Computed values

TASK predicts that S$_{2}$Sr$_{3}$Te (space group #164) has a theoretical lowest direct bandgap of 3.560 eV. r2SCAN meta-GGA predicts that RhV$_{4}$ (space group #87) (remark: without LO-TO splitting) has an ω$_{max}$(Γ) of 314 cm^-1. PBEsol+DMFT predicts that PdRuSi (space group #216) has a highest long-lived on-site d-electron moment in the paramagnetic (PM) phase of 0.131 Bohr magnetons, a largest instantaneous d-shell magnetic moment of 1.460 Bohr magnetons and a quasiparticle mass renormalisation of 1.161. DFT (PBEsol) gives GdSnN (space group P4/nmm) a V/N of 21 Å³/atom. r2SCAN meta-GGA predicts that Nb$_{2}$PtTa$_{2}$ (space group #8) (uniaxially strained by +2.4% along [010]) (remark: without LO-TO splitting) has an ω$_{max}$(Γ) of 238 cm^-1. DFT (PBEsol) gives Ba$_{3}$Ga$_{2}$O$_{6}$ (space group #139) a θ$_{D}$^el of 368.2 K. HSE06 hybrid DFT gives Nb$_{5}$S$_{6}$Ta (space group #162) ((0001) plane strained biaxially by +3%) (remark: doubtful) an energy difference ΔE with respect to the unstrained lattice of 26.67 meV/atom. HISS predicts that CaCdSi (space group #194) has a V/N of 24 Å³/atom. r2SCAN meta-GGA predicts that Mg2SnHg3Se3Te3 (space group Cm) (on the lattice of Mg2ZnHg3Se3Te3) has a lowest q = 0 optical phonon frequency ν$_{opt}$ (minus sign if imaginary) of 17.11 cm^-1. r2SCAN meta-GGA gives Ag$_{2}$GePSr (space group #107) a DOS near E$_{F}$ (about ±0.2 eV) of 0.203 states/eV per atom, a free-carrier plasma energy averaged over all directions of 4.328 eV, a free-carrier plasma energy in the ab plane of 4.526 eV, an ω$_{p}$ ∥ c of 3.902 eV, a bulk resistivity × MFP, directional mean of 22.84 10⁻¹⁶ Ω m² and a basal-plane ρλ of 21.44 10⁻¹⁶ Ω m². HSE06 hybrid DFT gives Co$_{4}$Ge$_{4}$Nb$_{3}$Ta (space group #215) (remark: doubtful: it includes the strain energy of another functional's geometry) a formation energy referenced to the F$\bar{4}$3m phases of NbCoGe and TaCoGe of -0.390 meV/atom. HSE06 hybrid DFT predicts that IrNiPt$_{2}$Ta$_{2}$Zn$_{2}$ (space group #21) ((001) plane strained biaxially by +1.6%) has a theoretical bandgap energy of 0.0 eV. PET-OMAD-S+D3(BJ) (machine-learned potential) gives BiSe$_{3}$Si (space group #162) (remark: without LO-TO splitting) an ω$_{max}$(Γ) of 528 cm^-1. HSE06 hybrid DFT gives PdSb$_{3}$Ta$_{2}$ (space group #115) a theoretical bandgap energy of 0.0 eV. r2SCAN meta-GGA gives CuSn$_{4}$ (space group #68) a lowest q = 0 optical phonon frequency ν$_{opt}$ (minus sign if imaginary) of 36.16 cm^-1. vdW-DF2 predicts that Ga$_{2}$Hf$_{3}$Mo (space group #10) has a DOS near E$_{F}$ (about ±0.4 eV) of 0.435 states/eV per atom. DFT-LDA gives Ga$_{2}$SnTe (space group #122) a lowest q = 0 optical phonon frequency ν$_{opt}$ (minus sign if imaginary) of 45.89 cm^-1. HSE06 hybrid DFT predicts that AgAuBa$_{2}$O$_{4}$ (space group #12) (+1.12% shear deformation between [100] and [001]) has a theoretical bandgap energy of 2.2 eV. DFT (PBEsol) predicts that CuMgPdY (space group #216) has a DOS near E$_{F}$ (about ±0.2 eV) of 0.616 states/eV per atom, an average band velocity magnitude at E$_{F}$ of 5.938 10⁵ m/s, a shear modulus (VRH average) of 23.40 GPa, an aggregate Young's modulus Y (VRH) of 64.45 GPa, a c$_{11}$ of 119.9 GPa and a c$_{12}$ of 71.28 GPa. DFT (PBEsol) gives GaBPSb (space group I212121) a formation energy per atom of 0.0 eV atom⁻¹. r2SCAN meta-GGA predicts that Ba$_{2}$Bi$_{2}$O$_{2}$Te$_{3}$ (space group #12) (at the lattice parameters of Ba$_{2}$Bi$_{2}$O$_{2}$Se$_{3}$) has a lowest q = 0 optical phonon frequency ν$_{opt}$ (minus sign if imaginary) of 59.60 cm^-1, a relative permittivity ε$_{r}$ (electronic contribution, averaged over directions) of 11.13 and a mean long-wavelength refractive index of 3.336. optB88-vdW predicts that Sb$_{2}$YZr (space group #166) has a lowest q = 0 optical phonon frequency ν$_{opt}$ (minus sign if imaginary) of 118.1 cm^-1. r2SCAN meta-GGA predicts that S$_{4}$Sc$_{2}$Zr (space group #65) has a DOS near E$_{F}$ (about ±0.2 eV) of 0.457 states/eV per atom. r2SCAN meta-GGA predicts that Au$_{3}$Ti$_{2}$ (space group #129) has a net magnetic moment μ of 0.1 μB per atom.